compound, space group, case, method, remark, result
wurtzite Zn0.67Mg0.33O with Sn on 4.17% of the cation sites and compensating vacancies on 4.17% of the cation sites, -, "stress-free, one quasi-random Zn28Mg16Sn2O48 cell", r2SCAN+rVV10, -, volume per cation 23.35 Å^3; c/a 1.511; mean u parameter 0.4102
unmodified platinum (111), -, "ordered monolayer of the thiol C12H26S (R-SH → RS* + ½ H2, R = dodecyl), 1-molecule cell, 5 molecules/nm²", rev-vdW-DF2, this kind of calculation missed its lab check; such changes were mostly too negative, WF shift vs. uncoated substrate -2.36 eV
O(2×1)/Mo(110) with threefold-hollow adsorption at θ_O = 0.5, -, "surface O atom (bonded to 3 Mo, and to Ti of the adsorbate; 0.1 Å above the adsorbate-free surface's top heavy atom; one of 2 alike) beside the adsorbed product of the step Ti(NMe2)4 → Ti(NMe2)3* + NMe2*, surface coverage 0.89 nm⁻²", r2SCAN on r2SCAN+rVV10 geometries, the product may have lower forms, "ground-state partial charge on O from Bader analysis -1.19 e; final-state partial charge on O from Bader analysis, including the charge of the core hole -0.80 e; initial-state ΔBE(O 1s) range across like atoms (max − min) 0.25 eV"
the reaction SiH3F* → SiH2F* + H* on Rh(111), -, -, RPBE//rev-vdW-DF2, it probably has a faster way to split; no saddle was found on the path; a reactant or product has no intact minimum; further bonds break past the saddle, peak energy of the proposed reaction pathway with respect to the gaseous reactant 0.06 eV
β-Si₃N₄(0001) surface with 6.0 OH/nm² and 6.0 NH/nm², -, "reaction O-H* + HfCl4 → O-HfCl3* + HCl (first ligand exchange), lateral cell area of 1.50 nm²", RPBE//r2SCAN+rVV10, not checked against measurements, "reactant adsorption energy (negative if bound) 0.29 eV; net reaction energy including product desorption, from separated reactants to separated products 1.18 eV; reaction energy at the most stable site found, from separated reactants to separated products 0.43 eV; ΔE_rxn from the separated reactants to the adsorbed products, prior to desorption 1.19 eV; desorption energy of the gaseous product -0.01 eV"
monoclinic hafnia, "P2₁/c, monoclinic", "Ag_Hf, total spin moment of 1 μB in the 0 charge state and 0 μB in the -1 charge state", HISS, one charge is never the lowest (negative U); such values missed their lab check, "vertical photoluminescence energy for electron capture at charge 0 3.37 eV; vertical defect-to-conduction-band transition energy, initial charge -1 6.36 eV"
gaseous Zr(CH3O)(MeCp)2(CH3), -, 10 Pa in 100 Pa of N2, unimolecular rate theory on ωB97M(2)//PBE0-D3(BJ), the same calculation in ωB97M-V missed its lab check on main-group rates, "log10 of the total rate of unimolecular breakdown in one step, in s⁻¹, at 100 °C -8.0; log10 of the total rate of unimolecular breakdown in one step, in s⁻¹, at 200 °C -3.7; log10 of the total rate of unimolecular breakdown in one step, in s⁻¹, at 300 °C -0.9; log10 of the total rate of unimolecular breakdown in one step, in s⁻¹, at 400 °C 1.0; temperature at which the total single-step unimolecular decomposition rate constant reaches 0.01 s⁻¹ 260 °C"
non-crystalline In-Ga oxide of metal composition In:Ga = 1:1, -, "In atom (neighbours O at 2.04, 2.11, 2.18, 2.28 and 2.39 Å; H at 1.95 Å; nearest metal Ga at 2.95 Å; 1.95 Å from the defect) at interstitial H (charge 0; as H on metal; nearest metals In at 1.9 Å, Ga at 2.3 Å, In at 2.5 Å, Ga at 2.9 Å and In at 3.1 Å)", r2SCAN, a learned potential made the glass; the structure isn't a minimum in HSE06; this form is never the stable one in HSE06, spin-up minus spin-down s-electron count in the atomic PAW sphere -0.012 electrons; l = 1 projected spin population in the atom's PAW augmentation sphere 0.017 electrons; net spin of d character in the atom's projector augmented-wave sphere 0.027 electrons
low-density amorphous InGaZnO₄ (4.75 g/cm³), -, "O atom (of a hydroxyl; neighbours Ga at 1.98 Å (which has 4 O), In at 2.32 Å (5 O); H at 0.962 Å; 0.96 Å from the defect) at interstitial H (charge -1; as a hydroxyl; nearest metals Ga at 2.6 Å, In at 2.9 Å, In at 3.0 Å, Ga at 3.8 Å and Zn at 3.8 Å)", r2SCAN, "such values missed their lab check; a learned potential made the glass; metals trap two of the electrons, and in HSE06 such forms are almost never as stable as charge +1", ¹⁷O quadrupole coupling C_Q (eQV_zz/h) -7.80 MHz; EFG asymmetry parameter η 0.51
baddeleyite (zirconium dioxide), -, "As_Zr, charge -1, atom: O with 3 Zr at 2.09 to 2.15 Å and 1 As at 2.64 Å, 2.6 Å from the defect", r2SCAN ΔSCF, such values missed their lab check, O 1s binding energy shift with respect to the corresponding site in the pristine bulk -0.79 eV; O 1s core-level binding energy shift relative to the average over O sites in the perfect crystal -0.56 eV; O 1s initial-state CLS vs. the equivalent site in defect-free bulk -0.67 eV; screening contribution to the O 1s binding-energy shift with respect to the corresponding site in the pristine crystal -0.12 eV
CH₂CHC* on the N-terminated ε-TaN(101̄1) surface, -, -, optB88-vdW//rev-vdW-DF2, the same calculation in rev-vdW-DF2 missed its lab check, E_form using CH₄ gas and H₂ gas as references 1.99 eV
a free-standing (110) film of 4 cation layers cut from rutile (P42/mnm) TiO2, -, "2×1 cell, with 2 × (O added as a peroxide) on each face per 38 Å² cell", one-shot HSE06 on r2SCAN+rVV10 orbitals and geometries, not checked against measurements, "surface energy (mean of both faces, relative to the crystal and free O2 at 0 K) 1.50 J/m2; ΔE_rxn for bare film + O₂ → surface peroxide, per O added (negative if exothermic) 1.241 eV; ionization energy shift with respect to the bare film (referenced to the bulk band edge, average of both faces) 0.26 eV"
the reaction MoH(Cp)* → MoH* + (Cp)* on Mo/N-terminated β-Mo2N(001), -, -, harmonic transition-state theory on RPBE//rev-vdW-DF2, "only an estimate, as no saddle converged", "200 °C forward rate constant, log10(k/s⁻¹) -7.7; 300 °C forward rate constant, log10(k/s⁻¹) -4.1; 400 °C forward rate constant, log10(k/s⁻¹) -1.6; log10 of the site-normalized backward rate constant in s⁻¹ at unit coverages, 300 °C 8.0"
non-crystalline In–Ga–Zn oxide with [In]:[Ga]:[Zn] = 5:1:3, -, "O atom (bonded to 1 Ga and 2 Zn at 1.85 to 1.95 Å), pristine, quenched model 2", HSE06 on r2SCAN geometries, such values missed their lab check; a learned potential made the glass, ¹⁷O quadrupole coupling C_Q (eQV_zz/h) 4.64 MHz
the gas-phase ion-pair formation e⁻ + CoF2Cl → CoFCl⁺ + F⁻ + e⁻, -, -, B2GP-PLYP-D3(BJ)//ωB97X-D3(BJ), not checked against measurements, thermochemical reaction threshold ΔE(0 K) 10.29 eV
Si2N2O, Cmc21, "vacancy of O, net spin 1 μB at charge -1 and 0 μB at charge -2", DD-r2SCAN, a lower electronic state was found; such values missed their lab check, "structural relaxation energy of the q = -1 state from the atomic positions of the q = -2 state 1.77 eV; Huang–Rhys factor on the q = -1 potential energy surface, starting from the q = -2 structure 34; effective phonon frequency ħΩ for charge state -1 in the -1/-2 configuration coordinate diagram 47 meV; structural relaxation energy of the q = -2 state from the atomic positions of the q = -1 state 1.21 eV; Huang–Rhys factor on the q = -2 potential energy surface, starting from the q = -1 structure 23; effective phonon frequency ħΩ for charge state -2 in the -1/-2 configuration coordinate diagram 46 meV"
non-crystalline In–Ga–Zn oxide with [In]:[Ga]:[Zn] = 3:1:2, -, "O atom (bonded to 1 In and 3 Zn at 2.01 to 2.11 Å), pristine, quenched model 6", HSE06 on r2SCAN geometries, such values missed their lab check; a learned potential made the glass, ¹⁷O quadrupole coupling C_Q (eQV_zz/h) -2.15 MHz
bare Ru(0001) slab, -, "reaction Ru(chd)(CO)3 → Ru(chd)(CO)2* + CO* (Ru(chd)(CO)3 = tricarbonyl(1,3-cyclohexadiene)ruthenium) at a full inhibitor layer of (dimethylamino)trimethylsilane (bound by SiMe3(NMe2) → SiC5H14N* + ½ H2; 1.9 per nm²), less one molecule per cell,, A = 1.57 nm², P = 10 Pa", transition-state theory on rev-vdW-DF2//r2SCAN+rVV10, "not checked against measurements; the inhibitors move aside, over an unknown barrier; with estimated vibrations", base-10 logarithm of the unimolecular rate constant from the adsorbed state in s⁻¹ at 250 °C 11.8
copper, "Fm3̄m, cubic", "substitutional Cl-S pair (both on Cu sites), separated by 3.39 Å, their lattice sites by 3.57 Å, 4 host atoms adjacent to both, 108-site supercell", r2SCAN, "this method missed its lab check on indium's pairs in Cu and Ag; the interaction reaches far, so further shells and periodic images may matter", binding energy of the complex (positive if association is favoured) 0.226 eV
otherwise H-terminated Si(110), -, "reaction H2S(g) → SH* + H* (dissociative adsorption) at two bonded surface atoms (bare Si and bare Si), lateral cell area of 1.25 nm²", transition-state theory on r2SCAN+rVV10, this method missed its lab check on barriers, log10 of the rate constant in s⁻¹ from the adsorbed state at 400 °C 12.0; log10 of the rate constant in s⁻¹ from the adsorbed state at 600 °C 12.2; log10 of the rate constant in s⁻¹ from the adsorbed state at 800 °C 12.3; log10 of the rate constant in s⁻¹ from the adsorbed state at 1000 °C 12.4
gas-phase dissociative ionization e⁻ + W(CO)5(NCMe) → W(CO)4(NCMe) + CO⁺ + 2 e⁻, -, NCMe: acetonitrile, ωB97M-V//ωB97X-D3(BJ), not checked against measurements, thermochemical reaction threshold ΔE(0 K) 15.95 eV
zirconium mononitride, "Fm3̄m, cubic", "Ag diffusing by the vacancy mechanism, on the N sublattice, in a pair with one N vacancy", PBEsol on r2SCAN geometries, not checked against measurements; activation energies built on it missed their lab check, "Em (3D) 3.30 eV; E_saddle,max (solute hops) − E_min (solute–vacancy pair) 2.58 eV"
reaction CH₃N(CH)CH₃* + O* → CH₃N(C)CH₃* + OH* on the W(110) surface, -, -, RPBE//rev-vdW-DF2, -, Ea relative to separately adsorbed reactants 1.19 eV
"hydroxylated wurtzite ZnO(0001) with 5.6 bridging OH per nm², plus 1.8 HCl per nm² adsorbed on it", -, "reaction HCl(g) → HCl(surface, split or whole), A = 1.08 nm² per surface cell", HSE06//r2SCAN+rVV10, "not checked against measurements; a rebuilt layer, which a real surface needn't reach; the polar slab has an unscreened field", "mean ΔE_rxn from zero up to this coverage -2.21 eV; avg. reaction energy, initial coverage 0.9 nm⁻², final coverage as stated -2.13 eV"